Calculated properties

Within r2SCAN+D3(BJ), Hf2TiSe4Te2 (C2/m) is found to have a mean spacing of the layers of 6.457 Å.

Mo1 O6 W1 (Pm, No. 6) was studied in r2SCAN+rVV10, where its mean spacing of the layers equals 6.874 Å.